Compound	Space group	Functional	ΔH_f [eV atom⁻¹]
LiSm2SbO6	P21/c	DFT (r2SCAN)	-2.86
MgSi₂C₂	R3̄m	DFT (r2SCAN)	-0.15
inverse spinel Mg2SnO4	Imma	DFT (r2SCAN)	-2.50
V₁₆Zn₆GdNaO₄₈	P1	r2SCANh	-2.43